Computed values

| Formula | Case | Functional | Remark | Result |
|---|---|---|---|---|
| layer of adsorbed NH2 on the Si-terminated PtSi(011) slab (axes labelled so that b < a < c) | 1.58 nm² cell | RPBE//rev-vdW-DF2 | not checked against measurements; lies above a mixture of thinner and denser layers in rev-vdW-DF2 | average formation energy per adsorbed species at 5.7 per square nanometre, relative to NH3 and H2 in the gas phase -0.67 eV; average formation energy per adsorbed species at 6.3 per square nanometre, relative to NH3 and H2 in the gas phase -0.54 eV |
| an adlayer of SiH3 on Co/Si-terminated CoSi(100) | 1.17 nm² cell | r2SCAN+rVV10//rev-vdW-DF2 | not checked against measurements; the slab's lower magnetic state isn't used | average formation energy per adsorbed species at 0.9 per square nanometre, relative to SiH4 and H2 in the gas phase -1.45 eV; average formation energy per adsorbed species at 1.7 per square nanometre, relative to SiH4 and H2 in the gas phase -1.49 eV; average formation energy per adsorbed species at 3.4 per square nanometre, relative to SiH4 and H2 in the gas phase -1.50 eV; average formation energy per adsorbed species at 4.3 per square nanometre, relative to SiH4 and H2 in the gas phase -1.46 eV; average formation energy per adsorbed species at 5.1 per square nanometre, relative to SiH4 and H2 in the gas phase -1.45 eV; average formation energy per adsorbed species at 6.0 per square nanometre, relative to SiH4 and H2 in the gas phase -1.20 eV |
| SiH3/Ti5Si3(0001), Si/Ti-terminated surface | 1.44 nm² cell | rev-vdW-DF2 | not checked against measurements | average formation energy per adsorbed species at 4.2 per square nanometre, relative to SiH4 and H2 in the gas phase -1.36 eV; average formation energy per adsorbed species at 5.6 per square nanometre, relative to SiH4 and H2 in the gas phase -1.13 eV |
| CH2CHCH2/NiSi(111), Ni/Si-terminated surface | 1.16 nm² cell | r2SCAN+rVV10//rev-vdW-DF2 | not checked against measurements | average formation energy per adsorbed species at 0.9 per square nanometre, relative to CH4 and H2 in the gas phase 1.22 eV; average formation energy per adsorbed species at 1.7 per square nanometre, relative to CH4 and H2 in the gas phase 1.27 eV; average formation energy per adsorbed species at 2.6 per square nanometre, relative to CH4 and H2 in the gas phase 1.32 eV; average formation energy per adsorbed species at 3.5 per square nanometre, relative to CH4 and H2 in the gas phase 1.96 eV; average formation energy per adsorbed species at 5.2 per square nanometre, relative to CH4 and H2 in the gas phase 2.59 eV |
| layer of adsorbed C atoms on Si/Ti-terminated C54 TiSi2(131) (lattice parameters a < b < c) | 1.11 nm² cell | rev-vdW-DF2 | not checked against measurements; the surface itself rearranges; lies above a mixture of thinner and denser layers in rev-vdW-DF2 | average formation energy per adsorbed species at 3.6 per square nanometre, relative to CH4 and H2 in the gas phase 1.90 eV |
| δ-Ni2Si(100) (axes b < a < c), Ni-terminated, with an atomic O adlayer | 1.05 nm² cell | rev-vdW-DF2 | not checked against measurements; the surface itself rearranges | average formation energy per adsorbate at a coverage of 7.6 nm⁻², relative to gas-phase O2 -2.50 eV; average formation energy per adsorbate at a coverage of 9.6 nm⁻², relative to gas-phase O2 -2.46 eV |
| Al(CH3) overlayer on Mo(321) | 1.11 nm² cell | optB88-vdW//rev-vdW-DF2 | not checked against measurements | ΔEf per adsorbate at 0.9 nm^-2 vs. Al(s), CH4(g), H2(g), mean -1.18 eV; ΔEf per adsorbate at 3.6 nm^-2 vs. Al(s), CH4(g), H2(g), mean -1.16 eV; ΔEf per adsorbate at 4.5 nm^-2 vs. Al(s), CH4(g), H2(g), mean -1.12 eV; ΔEf per adsorbate at 5.4 nm^-2 vs. Al(s), CH4(g), H2(g), mean -1.09 eV; ΔEf per adsorbate at 8.1 nm^-2 vs. Al(s), CH4(g), H2(g), mean -0.98 eV; ΔEf per adsorbate at 9.0 nm^-2 vs. Al(s), CH4(g), H2(g), mean -0.87 eV |
| an adlayer of acac on Ru(0001) | 1.02 nm² cell, acac: acetylacetonate | optB88-vdW//rev-vdW-DF2 | not checked against measurements; a forced packing, past saturation | adsorbate formation energy, averaged over all adsorbates at 5.9/nm², with respect to CH4(g), H2O(g) and H2(g) 5.16 eV |
| atomic I adsorbed on Al-terminated γ-TiAl(110) | 1.37 nm² cell | RPBE//rev-vdW-DF2 | not checked against measurements | average formation energy per adsorbate at a coverage of 0.7 nm⁻², relative to gas-phase I2 -1.19 eV; average formation energy per adsorbate at a coverage of 2.2 nm⁻², relative to gas-phase I2 -1.17 eV; average formation energy per adsorbate at a coverage of 3.7 nm⁻², relative to gas-phase I2 -1.13 eV |
| an adlayer of SiH on Cu(111) | 0.9 nm² cell | rev-vdW-DF2 | - | average formation energy per adsorbed species at 1.1 per square nanometre, relative to SiH4 and H2 in the gas phase -0.07 eV; average formation energy per adsorbed species at 4.4 per square nanometre, relative to SiH4 and H2 in the gas phase -0.48 eV; average formation energy per adsorbed species at 6.7 per square nanometre, relative to SiH4 and H2 in the gas phase -0.50 eV; average formation energy per adsorbed species at 8.9 per square nanometre, relative to SiH4 and H2 in the gas phase -0.44 eV; average formation energy per adsorbed species at 11.1 per square nanometre, relative to SiH4 and H2 in the gas phase -0.37 eV; average formation energy per adsorbed species at 13.3 per square nanometre, relative to SiH4 and H2 in the gas phase -0.23 eV |
| an adlayer of SiCl on Si-terminated CoSi2(111) | 1.12 nm² cell | optB88-vdW//rev-vdW-DF2 | not checked against measurements; lies above a mixture of thinner and denser layers in rev-vdW-DF2 | adsorbate formation energy, averaged over all adsorbates at 3.6/nm², with respect to SiH4(g), HCl(g) and H2(g) -1.47 eV; adsorbate formation energy, averaged over all adsorbates at 9.0/nm², with respect to SiH4(g), HCl(g) and H2(g) -1.23 eV |
| an adlayer of (CH3)3CN on Mo/N-terminated β-Mo2N(001) | 1.08 nm² cell | rev-vdW-DF2 | not checked against measurements | adsorbate formation energy, averaged over all adsorbates at 0.9/nm², with respect to CH4(g), NH3(g) and H2(g) 1.38 eV; adsorbate formation energy, averaged over all adsorbates at 1.9/nm², with respect to CH4(g), NH3(g) and H2(g) 1.42 eV; adsorbate formation energy, averaged over all adsorbates at 2.8/nm², with respect to CH4(g), NH3(g) and H2(g) 1.74 eV; adsorbate formation energy, averaged over all adsorbates at 3.7/nm², with respect to CH4(g), NH3(g) and H2(g) 1.87 eV |
| NH adsorbate layer on the N termination of ε-TaN(10-11) | 1.12 nm² cell | rev-vdW-DF2 | not checked against measurements; the surface itself rearranges; lies above a mixture of thinner and denser layers in rev-vdW-DF2 | average formation energy per adsorbed species at 10.7 per square nanometre, relative to NH3 and H2 in the gas phase -0.03 eV |
| CH3O overlayer on Co(0001) | 0.85 nm² cell | optB88-vdW//rev-vdW-DF2 | not checked against measurements | adsorbate formation energy, averaged over all adsorbates at 1.2/nm², with respect to CH4(g), H2O(g) and H2(g) 0.26 eV; adsorbate formation energy, averaged over all adsorbates at 2.4/nm², with respect to CH4(g), H2O(g) and H2(g) 0.32 eV; adsorbate formation energy, averaged over all adsorbates at 3.5/nm², with respect to CH4(g), H2O(g) and H2(g) 0.34 eV; adsorbate formation energy, averaged over all adsorbates at 4.7/nm², with respect to CH4(g), H2O(g) and H2(g) 0.38 eV; adsorbate formation energy, averaged over all adsorbates at 5.9/nm², with respect to CH4(g), H2O(g) and H2(g) 0.43 eV; adsorbate formation energy, averaged over all adsorbates at 7.1/nm², with respect to CH4(g), H2O(g) and H2(g) 0.46 eV |
| an adlayer of CH on Si-terminated hexagonal MoSi2(10-11) | 1.07 nm² cell | optB88-vdW//rev-vdW-DF2 | not checked against measurements | average formation energy per adsorbed species at 0.9 per square nanometre, relative to CH4 and H2 in the gas phase 1.01 eV; average formation energy per adsorbed species at 3.7 per square nanometre, relative to CH4 and H2 in the gas phase 1.02 eV; average formation energy per adsorbed species at 5.6 per square nanometre, relative to CH4 and H2 in the gas phase 1.07 eV |
| an adlayer of atomic Al on Al-terminated θ-CuAl2(001) | 1.46 nm² cell | rev-vdW-DF2 | not checked against measurements; lies above a mixture of thinner and denser layers in rev-vdW-DF2 | mean formation energy per adsorbate at 2.7 per nm², against Al(s) 0.10 eV; mean formation energy per adsorbate at 5.5 per nm², against Al(s) 0.06 eV; mean formation energy per adsorbate at 8.2 per nm², against Al(s) 0.01 eV |
| an adlayer of atomic Cl on Si-terminated ZrSi2(021) (axes c < a < b) | 0.92 nm² cell | rev-vdW-DF2 | not checked against measurements; the surface itself rearranges; at best metastable in rev-vdW-DF2; may be far too high, as forms that rebuild the surface were set aside | average formation energy per adsorbate at a coverage of 12.0 nm⁻², relative to gas-phase Cl2 -1.79 eV |
| adsorbed layer of O atoms on Ir(211) | 1.09 nm² cell | optB88-vdW//rev-vdW-DF2 | - | average formation energy per adsorbate at a coverage of 0.9 nm⁻², relative to gas-phase O2 -2.64 eV; average formation energy per adsorbate at a coverage of 3.7 nm⁻², relative to gas-phase O2 -2.37 eV; average formation energy per adsorbate at a coverage of 5.5 nm⁻², relative to gas-phase O2 -2.08 eV; average formation energy per adsorbate at a coverage of 7.3 nm⁻², relative to gas-phase O2 -1.92 eV; average formation energy per adsorbate at a coverage of 9.1 nm⁻², relative to gas-phase O2 -1.77 eV; average formation energy per adsorbate at a coverage of 11.0 nm⁻², relative to gas-phase O2 -1.68 eV |
| adlayer of Al(CH3) on the Al termination of Al3Ta(110) | 1.4 nm² cell | RPBE//rev-vdW-DF2 | not checked against measurements | ΔEf per adsorbate at 0.7 nm^-2 vs. Al(s), CH4(g), H2(g), mean 0.87 eV; ΔEf per adsorbate at 5.7 nm^-2 vs. Al(s), CH4(g), H2(g), mean 0.53 eV; ΔEf per adsorbate at 8.6 nm^-2 vs. Al(s), CH4(g), H2(g), mean 0.63 eV; ΔEf per adsorbate at 9.3 nm^-2 vs. Al(s), CH4(g), H2(g), mean 0.73 eV; ΔEf per adsorbate at 10.0 nm^-2 vs. Al(s), CH4(g), H2(g), mean 0.85 eV; ΔEf per adsorbate at 11.5 nm^-2 vs. Al(s), CH4(g), H2(g), mean 1.12 eV |
| OH/NiAl(110), Al/Ni-terminated surface | 0.94 nm² cell | RPBE//rev-vdW-DF2 | not checked against measurements; lies above a mixture of thinner and denser layers in rev-vdW-DF2 | average formation energy per adsorbed species at 4.3 per square nanometre, relative to H2O and H2 in the gas phase -0.37 eV; average formation energy per adsorbed species at 6.4 per square nanometre, relative to H2O and H2 in the gas phase -0.38 eV; average formation energy per adsorbed species at 8.5 per square nanometre, relative to H2O and H2 in the gas phase -0.41 eV |
| CH3O adlayer on Si-terminated RhSi(011), MnP structure type, axes chosen so that b < a < c | 1.58 nm² cell | rev-vdW-DF2 | not checked against measurements | adsorbate formation energy, averaged over all adsorbates at 0.6/nm², with respect to CH4(g), H2O(g) and H2(g) -0.18 eV; adsorbate formation energy, averaged over all adsorbates at 2.5/nm², with respect to CH4(g), H2O(g) and H2(g) -0.17 eV; adsorbate formation energy, averaged over all adsorbates at 5.1/nm², with respect to CH4(g), H2O(g) and H2(g) -0.17 eV |
| CH overlayer on W(110) | 1.14 nm² cell | r2SCAN+rVV10//rev-vdW-DF2 | - | average formation energy per adsorbed species at 0.9 per square nanometre, relative to CH4 and H2 in the gas phase -0.22 eV; average formation energy per adsorbed species at 3.5 per square nanometre, relative to CH4 and H2 in the gas phase -0.28 eV; average formation energy per adsorbed species at 5.3 per square nanometre, relative to CH4 and H2 in the gas phase 0.00 eV; average formation energy per adsorbed species at 7.0 per square nanometre, relative to CH4 and H2 in the gas phase 0.14 eV; average formation energy per adsorbed species at 8.8 per square nanometre, relative to CH4 and H2 in the gas phase 0.30 eV; average formation energy per adsorbed species at 10.5 per square nanometre, relative to CH4 and H2 in the gas phase 0.41 eV |
| an adlayer of CH3CH(CH3)O on Al-terminated Al3Ti(110) | 1.4 nm² cell | r2SCAN+rVV10//rev-vdW-DF2 | not checked against measurements | adsorbate formation energy, averaged over all adsorbates at 0.7/nm², with respect to CH4(g), H2O(g) and H2(g) 0.76 eV; adsorbate formation energy, averaged over all adsorbates at 1.4/nm², with respect to CH4(g), H2O(g) and H2(g) 0.74 eV; adsorbate formation energy, averaged over all adsorbates at 2.9/nm², with respect to CH4(g), H2O(g) and H2(g) 0.77 eV; adsorbate formation energy, averaged over all adsorbates at 3.6/nm², with respect to CH4(g), H2O(g) and H2(g) 0.77 eV; adsorbate formation energy, averaged over all adsorbates at 4.3/nm², with respect to CH4(g), H2O(g) and H2(g) 0.83 eV; adsorbate formation energy, averaged over all adsorbates at 5.0/nm², with respect to CH4(g), H2O(g) and H2(g) 1.04 eV |
| adlayer of NH2 on the Si termination of Mo5Si3(110) | 1.01 nm² cell | r2SCAN+rVV10//rev-vdW-DF2 | not checked against measurements; the surface itself rearranges | average formation energy per adsorbed species at 9.9 per square nanometre, relative to NH3 and H2 in the gas phase -0.49 eV; average formation energy per adsorbed species at 11.9 per square nanometre, relative to NH3 and H2 in the gas phase -0.38 eV; average formation energy per adsorbed species at 13.9 per square nanometre, relative to NH3 and H2 in the gas phase -0.21 eV; average formation energy per adsorbed species at 15.9 per square nanometre, relative to NH3 and H2 in the gas phase 0.06 eV |
| adsorbed OH layer on Sc/Si-terminated ScSi(010) (lattice constants c < a < b) | 1.16 nm² cell | optB88-vdW//rev-vdW-DF2 | not checked against measurements; lies above a mixture of thinner and denser layers in rev-vdW-DF2 | average formation energy per adsorbed species at 5.2 per square nanometre, relative to H2O and H2 in the gas phase -1.82 eV |
| an adlayer of atomic Cl on Si-terminated NbSi2(10-12) | 1.53 nm² cell | optB88-vdW//rev-vdW-DF2 | not checked against measurements; the surface itself rearranges; at best metastable in rev-vdW-DF2; may be far too high, as forms that rebuild the surface were set aside | average formation energy per adsorbate at a coverage of 13.0 nm⁻², relative to gas-phase Cl2 -1.40 eV |
| N/TaSi2(10-12) adlayer system with atomic N on the Si termination | 1.53 nm² cell | RPBE//rev-vdW-DF2 | not checked against measurements; the surface itself rearranges; at best metastable in rev-vdW-DF2; lies above a mixture of thinner and denser layers in rev-vdW-DF2; may be far too high, as forms that rebuild the surface were set aside | average formation energy per adsorbate at a coverage of 11.1 nm⁻², relative to gas-phase N2 -0.39 eV; average formation energy per adsorbate at a coverage of 13.8 nm⁻², relative to gas-phase N2 -0.25 eV |
| layer of adsorbed SiH3 on the Si-terminated IrSi(011) slab (axes labelled so that b < a < c) | 1.57 nm² cell | rev-vdW-DF2 | not checked against measurements | average formation energy per adsorbed species at 2.5 per square nanometre, relative to SiH4 and H2 in the gas phase -1.41 eV; average formation energy per adsorbed species at 3.8 per square nanometre, relative to SiH4 and H2 in the gas phase -1.32 eV; average formation energy per adsorbed species at 5.1 per square nanometre, relative to SiH4 and H2 in the gas phase -1.25 eV; average formation energy per adsorbed species at 7.6 per square nanometre, relative to SiH4 and H2 in the gas phase -0.87 eV; average formation energy per adsorbed species at 8.9 per square nanometre, relative to SiH4 and H2 in the gas phase -0.69 eV; average formation energy per adsorbed species at 10.2 per square nanometre, relative to SiH4 and H2 in the gas phase -0.55 eV |
| OH overlayer on Ni(111) | 0.85 nm² cell | r2SCAN+rVV10//rev-vdW-DF2 | not checked against measurements | average formation energy per adsorbed species at 1.2 per square nanometre, relative to H2O and H2 in the gas phase -0.72 eV |
| C2H5 overlayer on Pt(111) | 1.29 nm² cell | optB88-vdW//rev-vdW-DF2 | - | average formation energy per adsorbed species at 7.0 per square nanometre, relative to CH4 and H2 in the gas phase 1.08 eV; average formation energy per adsorbed species at 7.8 per square nanometre, relative to CH4 and H2 in the gas phase 1.31 eV; average formation energy per adsorbed species at 9.3 per square nanometre, relative to CH4 and H2 in the gas phase 1.73 eV |
| Cl/Mo3Si(110) adlayer system with atomic Cl on the Si termination | 1.35 nm² cell | rev-vdW-DF2 | not checked against measurements; the surface itself rearranges | average formation energy per adsorbate at a coverage of 10.3 nm⁻², relative to gas-phase Cl2 -1.67 eV; average formation energy per adsorbate at a coverage of 11.8 nm⁻², relative to gas-phase Cl2 -1.51 eV |
| an adlayer of Cp on Si-terminated HfSi(210) (axes b < c < a) | 2.14 nm² cell | optB88-vdW//rev-vdW-DF2 | not checked against measurements; a forced packing, past saturation | average formation energy per adsorbed species at 4.7 per square nanometre, relative to CH4 and H2 in the gas phase 5.47 eV |